Computed values

Compound  Space group  System  measured  Method  Result
Gd<sub>7</sub>InV<sub>8</sub>F<sub>48</sub>  Fm-3m, no. 225  -  -  r²SCAN+U  crystallographic density D<sub>x</sub> 3.71 g/cc; E<sub>hull</sub> (compound itself excluded from the hull) 67 meV atom⁻¹
Cu<sub>3</sub>AlSe<sub>4</sub>  I-42m, no. 121  -  -  r²SCAN+rVV10  crystallographic density D<sub>x</sub> 5.35 g/cc; E<sub>hull</sub> (compound itself excluded from the hull) 3 meV atom⁻¹; E<sub>coh</sub> 3.83 eV per atom; Fermi-level density of states 0.74 per eV per atom
Ti<sub>16</sub>NiSi<sub>31</sub>  C2, no. 5  -  -  r2SCAN  crystallographic density D<sub>x</sub> 4.20 g/cc; E<sub>hull</sub> (compound itself excluded from the hull) 70 meV atom⁻¹; E<sub>coh</sub> 5.17 eV per atom; Fermi-level density of states 0.41 per eV per atom
Zr<sub>3</sub>Ga  I-4, no. 82  no spin  -  r2SCAN  crystallographic density D<sub>x</sub> 6.67 g/cc; E<sub>coh</sub> 5.33 eV per atom; Fermi-level density of states 0.97 per eV per atom
stannite Cu<sub>2</sub>HgSnSe<sub>4</sub>  I-42m, no. 121  -  density 6.45 g/cm³ (tetragonal)  r2SCAN  crystallographic density D<sub>x</sub> 6.41 g/cc; E<sub>hull</sub> (compound itself excluded from the hull) -1 meV atom⁻¹; E<sub>coh</sub> 3.04 eV per atom
Bi<sub>2</sub>Te<sub>2</sub>S  Pnma, no. 62  -  Bi2Te2S (tetradymite, R-3m): density 7.3 g/cm³  r²SCAN+rVV10  crystallographic density D<sub>x</sub> 7.51 g/cc; E<sub>hull</sub> (compound itself excluded from the hull) 60 meV atom⁻¹; E<sub>coh</sub> 2.89 eV per atom
Ta5Co  C2/m  no spin  -  r2SCAN  crystallographic density D<sub>x</sub> 15.97 g/cc; E<sub>coh</sub> 7.42 eV per atom; Fermi-level density of states 0.658 per eV per atom
Sr<sub>5</sub>CdNb<sub>36</sub>O<sub>96</sub>  C2, no. 5  -  -  r2SCAN  crystallographic density D<sub>x</sub> 5.07 g/cc; E<sub>hull</sub> (compound itself excluded from the hull) 20 meV atom⁻¹; E<sub>coh</sub> 6.66 eV per atom
Hf<sub>3</sub>TaN<sub>4</sub>  Pm-3m, no. 221  -  -  r2SCAN  crystallographic density D<sub>x</sub> 14.15 g/cc; E<sub>hull</sub> (compound itself excluded from the hull) 130 meV atom⁻¹; E<sub>coh</sub> 7.42 eV per atom; Fermi-level density of states 0.33 per eV per atom
AuBi<sub>2</sub>  Pa-3, no. 205  -  -  r²SCAN+rVV10  crystallographic density D<sub>x</sub> 12.20 g/cc; E<sub>hull</sub> (compound itself excluded from the hull) 1 meV atom⁻¹; E<sub>coh</sub> 2.94 eV per atom; Fermi-level density of states 0.48 per eV per atom
Li<sub>2</sub>Ga<sub>7</sub>  Cm, no. 8  -  -  r2SCAN  crystallographic density D<sub>x</sub> 4.90 g/cc; E<sub>hull</sub> (compound itself excluded from the hull) -28 meV atom⁻¹; E<sub>coh</sub> 2.79 eV per atom
RbYMnTe3  Cmcm  -  -  r²SCAN+rVV10  crystallographic density D<sub>x</sub> 4.94 g/cc; E<sub>hull</sub> (compound itself excluded from the hull) -15 meV atom⁻¹; E<sub>coh</sub> 4.00 eV per atom